## amorphous InGaZnO4 of low density (5.24 g/cm³), O atom (bonded to 1 Ga and 3 Zn; 3.03 Å from the defect) at an O vacancy (charge 0; the missing O was bonded to 1 In, 1 Ga and 1 Zn; nearest metals Ga at 1.5 Å, Zn at 1.7 Å, In at 2.3 Å, Zn at 3.0 Å and Zn at 3.2 Å)
HSE06 on r2SCAN geometries results
remark: such values missed their lab check; a learned potential made the glass; the structure isn't a minimum in HSE06
quadrupole coupling C_Q of ¹⁷O: 2.98 MHz